When LaGdO3 [#156] is calculated with r2SCAN+rVV10, the calculated bandgap energy is 4.33 eV.